| Formula | Space group | Case | Theory | Remark | Result |
|---|---|---|---|---|---|
| hydroxylated (101) surface of α-cristobalite SiO2, 4.9 OH nm⁻², all single silanols | - | reaction O-Hf(OiPr)3* + H2O → O-Hf(OH)(OiPr)2* + iPrOH (co-reactant's ligand exchange; following O-H* + Hf(OiPr)4 → O-Hf(OiPr)3* + iPrOH; the grafted Hf is bonded to one O and one OH of the surface), 1.63 nm² surface cell | ωB97M-V//r²SCAN+rVV10 | r2SCAN+rVV10 missed its lab check on barriers; the reference surface relaxed to a lower form | Ea from the adsorbed state 0.51 eV; transition-state energy relative to the separated reactants -0.37 eV; Eb,rev referenced to the adsorbed products 0.36 eV; energetic span of the reaction path, desorption included (largest rise from any state to a later one) 1.07 eV |
| YAG (yttrium aluminium garnet) | - | hafnium replacing yttrium | DFT (r2SCAN) | this charge state isn't settled | dNN(Hf–O) at q = 0 2.24 Å; distance of the Hf atom from the lattice site, charge 0 0.00 Å |
| isolated O⁰–Kr⁰ atom pair | - | energies in the center-of-mass system, collision at zero impact parameter, lowest state found | scalar-relativistic ωB97M-V | not checked against measurements | r_min at 1 eV 2.079 Å; r_min at 3 eV 1.487 Å; r_min at 10 eV 1.262 Å; r_min at 30 eV 1.065 Å; r_min at 100 eV 0.845 Å; r_min at 300 eV 0.635 Å |
| gaseous WO2Me⁻ | - | singlet, anion of: methyldioxotungsten | B2GP-PLYP-D3(BJ)//ωB97X-D3(BJ) | - | singlet–triplet electronic energy gap (ET − ES) 0.43 eV |
| wurtzite AlN | P63mc | Si on Al's site next to Si on Al's site, in its lowest form at each charge | hybrid DFT (HSE06) | the pair may not be bound; not checked against measurements | shift of the defect formation energy on -1.5% hydrostatic volume change, q = +2, Fermi level pinned at the valence band maximum -122 meV; shift of the defect formation energy on +1.5% hydrostatic volume change, q = +2, Fermi level pinned at the valence band maximum 121 meV; ΔE_form (-2% biaxial strain, (001) plane, q = +2, EF at VBM) -609 meV; ΔE_form (+2% biaxial strain, (001) plane, q = +2, EF at VBM) 620 meV; formation enthalpy change of the defect in charge state +2 with uniaxial loading along [100] to -1% strain, preferred orientation, Fermi energy at the valence-band edge -118 meV; formation enthalpy change of the defect in charge state +2 with uniaxial loading along [100] to +1% strain, preferred orientation, Fermi energy at the valence-band edge 115 meV |
| gaseous Al(SiMe3)Cl⁻ | - | singlet, anion of: chloro(trimethylsilyl)aluminium | ωB97X-D3(BJ) | - | Hirshfeld charge on Al -0.21 e; Hirshfeld charge on the trimethylsilyl ligand -0.41 e; Hirshfeld charge on Cl -0.39 e |
| 1T-TiTe2 | P-3m1 | r2SCAN structure | DFT-PBEsol | without dispersion, so weakly bound layers or chains may lie too far apart; the lattice has imaginary phonons at 295 K in one or more functionals | a-axis ρ₀λ figure of merit in the constant-mean-free-path approximation 21.4 ×10⁻¹⁶ Ω m²; ρ₀λ product along c (constant mean free path approximation) 66.7 ×10⁻¹⁶ Ω m²; resistivity times electron mean free path (same λ for all states, from the directional mean of the conductivity) 27.7 ×10⁻¹⁶ Ω m² |
| rhodium aluminide (RhAl) | Pm-3m | free-standing (110) slab, 0.63 nm thick,, 3 atomic planes, ordered array of 8 F adatoms per nm² on the upper surface, at 300 K, current flow in the [1-10] direction | PBEsol on rescaled r²SCAN geometries | not checked against measurements | ballistic conductance divided by width (Gb/W) 3.08 G₀/nm; conductance per unit cross-section in the ballistic limit 0.378 ×10¹⁵ S/m²; ballistic conductance per area normalized to the bulk value 0.895; ratio of electrical conductivity to that of the bulk for a common constant relaxation time 0.650; ballistic conductance normalised by that of the bare film for the same transport direction 0.563 |
| bare Si(100), with buckled dimers (p(2×2)) | - | etch step SF6(g) → 3 F (each on 1 Si) + SF3 (on 1 Si) (SF6 breaking its S-F bond), 1.18 nm² cell | r²SCAN+rVV10 | - | zero-point correction to the activation barrier from the adsorbed state -0.07 eV; zero-point vibrational energy correction to the TS energy, with separated reactants as the zero of energy -0.07 eV; ZPE correction to E_ads before reaction 0.01 eV; ZPVE correction to ΔE_rxn (product relative to separated reactants) -0.14 eV |
| isolated As⁰–Rb⁰ atom pair | - | energies in the center-of-mass system, collision at zero impact parameter, lowest state found | scalar-relativistic LDA | not checked against measurements | r_min at 1 eV 2.135 Å; r_min at 3 eV 1.929 Å; r_min at 10 eV 1.663 Å; r_min at 30 eV 1.399 Å; r_min at 100 eV 1.103 Å; r_min at 300 eV 0.841 Å |
| nickel monosilicide (NiSi) | Pnma | freestanding 0.43-nm-diameter nanowire oriented along the [010] direction, wire stoichiometry Ni2Si2, 4 atoms in the 1D unit cell | DFT (r2SCAN) | not checked against measurements | energy per atom relative to the bulk crystal at 0 K 1.583 eV atom⁻¹; excess energy normalized by the nominal surface area at 0 K 2.27 J/m² |
| gaseous MoO2(NEt2)2 | - | - | PBE0-D3(BJ) | - | Mo-O bond length (central atom to ligand) 1.692 Å; Mo-N bond length (central atom to ligand) 1.930 Å; central Mo atomic charge from intrinsic atomic orbitals 1.66 e; atoms-in-molecules (AIM) charge of the central Mo atom 2.54 e |
| ZrN(001)/Cu(111) (rock-salt/fcc) heterostructure | - | listed bottom to top, 8:15 surface-cell match, strain ≤ 1.3%, close-packed rows parallel | r²SCAN + Landauer transport | this method missed its lab check on sharp joins of pure metals; an idealized interface | resistance–area product (RA) 1.94 fΩ m²; mean probability of reflection for electrons arriving from the underlying ZrN 66.7 %; 1 − T̄ for electrons incident from the upper Cu (T̄ = mean transmission probability) 68.9 %; Landauer conductance per unit area 0.3486 ×10¹⁵ S/m² |
| gaseous TeOF⁻ | - | singlet, anion of: fluorooxotellurium | r²SCAN-D4//ωB97X-D3(BJ) | - | singlet–triplet electronic energy gap (ET − ES) 0.25 eV |
| iridium (Ir) | Fm-3m | interstitial nitrogen (N_{i}) diffusion, at the highest-energy saddle point for 3D diffusion, N coordinated by 3 Ir | DFT (r2SCAN) | - | ħω of N (softer of two modes perpendicular to the path, fixed host) 89 meV; higher N vibrational frequency ħω normal to the jump path in a rigid host lattice 89 meV |
| amorphous Ta2O5 with 4.7 OH per nm² | - | reaction RuCp2 → Ru(C5H5)* + C5H5* (RuCp2 = bis(cyclopentadienyl)ruthenium), 1.27 nm² cell, gas at 10 Pa | transition-state theory on HSE06-D3(BJ)//r²SCAN+rVV10 | r2SCAN+rVV10 missed its lab check on sticking probabilities; one patch of a glass that a learned potential made; the saddle may be that of another motion; the slab has a lower form; with estimated vibrations | log10 of the surface reaction rate constant relative to the adsorbed state, k in s⁻¹, T = 250 °C -14.1 |
| SiH3SiHSiH3/CoSi2(110) with mixed Co/Si termination | - | - | rev-vdW-DF2 | an adsorbate has partly split; some starts fell apart, so it may be short-lived | sum of net atomic Bader charges over the adsorbate -0.04 e; adsorbate-induced work function change, one adsorbate per 1.21 nm² -0.17 eV; highest-frequency harmonic mode of the adsorbate 2126 cm⁻¹ |
| slab model of the antipolar orthorhombic Pbca HfO2 (011) surface (free-standing, 8 cation layers) | - | orientation given for a 10.0 × 5.2 × 5.0 Å bulk cell, each surface carrying 3 adsorbed H2O per 72 Å² | r²SCAN+rVV10 | not checked against measurements | effective co-ordination number of cation layer 1, counting inwards from each face and averaging the two 5.8; effective co-ordination number of cation layer 2, counting inwards from each face and averaging the two 6.9; effective co-ordination number of cation layer 3, counting inwards from each face and averaging the two 6.9; effective co-ordination number of cation layer 4, counting inwards from each face and averaging the two 6.9 |
| one Zn atom on free-standing pristine monolayer h-BN | - | - | r²SCAN+rVV10 | not checked against measurements | activation energy for penetration of the sheet from the site where it lands 7.59 eV |
| gaseous SiHEt3 | - | name: triethylsilane | CCSD(T)//ωB97X-D3(BJ) | not checked against measurements | ionisation energy (vertical) 10.03 eV; adiabatic IP 9.04 eV |
| zinc monoxide (ZnO) | P6_3mc | wurtzite phase, under pure shear stress on the (10-10) plane in the [0001] direction | DFT (r2SCAN) | - | strain along the plane normal under 1.4% shear 0.0 %; strain along the plane normal under 3.5% shear -0.1 %; strain along the plane normal under 7% shear -0.3 %; strain along the plane normal under 10.5% shear -0.7 %; strain along the plane normal under 14% shear -1.3 %; strain along the plane normal under 17.5% shear -2.0 % |
| first intermediate in the aqueous cleavage of the Si-O bond of SiF3-OSi(OSiH3)3 (a cluster model of SiO2) by HF with H3O⁺ | - | 3 further explicit waters, etchant at 1 mol/L, its parts already together, associative path; at this point: adduct | ωB97M-V/SMD//B3LYP-D4 | - | Wiberg bond order between the central Si and the leaving O 0.67; net atomic charge of the silicon centre from intrinsic atomic orbitals 2.05 e; net atomic charge of the leaving O from IAO population analysis -1.01 e |
| wurtzite-type CoO(0001) surface with a bridging OH coverage of 5.7 nm⁻² (model of the native oxide of Co) | - | reaction SiMe3(NMe2) → SiMe3* + NMe2* (SiMe3(NMe2) = (dimethylamino)trimethylsilane), 1.40 nm² supercell | r²SCAN+rVV10 | - | length of the new Si-O bond in the product 1.67 Å; length of the new N-Co bond in the product 1.99 Å |
| the (21-31) twin boundary in AlB2-type TiB2 | - | - | DFT (r2SCAN) | - | nearest-neighbor B-B distance (shortest) 1.72 Å; nearest-neighbor B-Ti distance (shortest) 2.24 Å; nearest-neighbor Ti-Ti distance (shortest) 2.50 Å |
| bare TiN (100) substrate | - | surface Ti atom (bonded to 5 N, and to N of the adsorbate; 0.1 Å below the adsorbate-free surface's top heavy atom) beside intact adsorbed N2, adsorption density 0.86 nm⁻² | RPBE ΔSCF on r²SCAN+rVV10 geometries | its lab check passed, but had no case like this; its calibration, in a metal, may not carry over | titanium 2p3/2 electron binding energy below the Fermi level after calibration against a single experimental peak 454.69 eV |
| gaseous CoF⁺ | - | quartet, cation of: cobalt monofluoride | ωB97X-D3(BJ) | - | R_Co–F 1.688 Å |
| pristine W(110) | - | reaction Hf(NMe2)4 → C8H23HfN4* + H* (by C-H scission; Hf(NMe2)4 = tetrakis(dimethylamido)hafnium) at a full inhibitor layer of 2,2,6,6-tetramethyl-3,5-heptanedione (enol) (bound by Hthd → C11H19O2* + ½ H2; 1.3 per nm²), less one molecule per cell,, at a gas pressure of 10 Pa, in a 1.48 nm² simulation cell | transition-state theory on r²SCAN+rVV10 | not checked against measurements; with estimated vibrations | log10 of the net rate per site in s⁻¹ at 150 °C, ignoring competing reactions 4.1; log10 of the net rate per site in s⁻¹ at 250 °C, ignoring competing reactions 4.1; log10 of the net rate per site in s⁻¹ at 350 °C, ignoring competing reactions 4.0 |
| thermal ALD of NiAl on Al/Ni-terminated NiAl(110) from Ni(tmeda)Cl2, then AlI3, then H2 | - | doses: 10 Pa for 2 s then 100 Pa for 10 s then 100 Pa for 10 s, with 5 s purges, tmeda: tetramethylethylenediamine | a mean-field microkinetic model on RPBE//rev-vdW-DF2 (worse than guessing on published processes) | this model missed its lab check; the model has no sink for the precursor's carbon, so any that stays limits growth; the precursor may be bound too weakly, as this method favours another spin; no growth of NiAl; that may be false, as this functional puts deposition too far uphill | net number of Al atoms deposited per unit area per cycle at 100 °C 0.00 atoms/nm²; net number of Ni atoms deposited per unit area per cycle at 100 °C 0.00 atoms/nm²; net number of Al atoms deposited per unit area per cycle at 200 °C 0.00 atoms/nm²; net number of Ni atoms deposited per unit area per cycle at 200 °C 0.00 atoms/nm²; net number of Al atoms deposited per unit area per cycle at 300 °C 0.013 atoms/nm²; net number of Ni atoms deposited per unit area per cycle at 300 °C 0.015 atoms/nm² |
| non-crystalline In-Ga oxide of metal composition In:Ga = 3:1 | - | Ga atom (bonded to 4 O; 3.76 Å from the defect) at an O vacancy (charge 0; the missing O was bonded to 3 In; nearest metals In at 1.8 Å, In at 2.2 Å, In at 2.3 Å, In at 2.8 Å and Ga at 3.8 Å) | DFT (r2SCAN) | not checked against measurements; a learned potential made the glass; with the core hole its sign may differ | initial-state Ga 1s core-level binding energy shift relative to the Ga average in the defect-free film 0.08 eV; defect-induced initial-state shift in the Ga 1s binding energy of the same atom 0.09 eV |
| Mo(110): cyclo[C(CH2CH3)CH2CH2CH2CH2CH2]* → cyclo[C(CH2CH3)CH2CH2CH2CH2CH]* + H* | - | - | harmonic transition-state theory on optB88-vdW//rev-vdW-DF2 | the same calculation in rev-vdW-DF2 missed its lab check on barriers | log10 kf(200 °C) in s⁻¹ 11.9; log10 kf(300 °C) in s⁻¹ 12.2; log10 kf(400 °C) in s⁻¹ 12.4; log10(k_rev/s⁻¹) at 300 °C, per site at unit coverages 5.0 |
| clean C54-TiSi2(001) | - | surface Ti atom (bonded to 7 Si, and to F of the adsorbate; level with the adsorbate-free surface's top heavy atom; one of 2 alike) beside reacted octafluorocyclobutane (split into F (on Ti), C4F5 (on Ti) and 2 × F (on Si and Ti)), adsorption density 0.64 nm⁻² | PBEsol ΔSCF on r²SCAN+rVV10 geometries | its lab check passed, but had no case like this; the thin slab distorts; the surface is metastable, as it has a lower form; other products may be lower | Ti 2p3/2 chemical shift referenced to the substrate's own Ti 2p3/2 line 0.65 eV |
| Co at the fcc Cu Σ19(331)[1-10] symmetric tilt grain boundary | - | Γ = 1/1.11 atoms/nm² | DFT-PBEsol | only its sign in r2SCAN was checked against measurements | free-surface minus interface segregation energy per solute atom (Rice-Wang, negative = embrittling), with the most stable site on either fracture surface 0.02 eV |